DFT results

Compound, Symmetry, experiment, Method, Result
Y3Au3Sb4, I-43d, density 9.35 g/cm³ (directly measured density), r2SCAN meta-GGA, theoretical density 9.17 g/cm3; energy relative to competing phases -44 meV/atom
cubic Cu3Mg4HfO12, Im-3, -, r2SCAN meta-GGA, theoretical density 5.52 g/cm3; energy relative to competing phases 296 meV/atom; energy of cohesion 4.65 eV/atom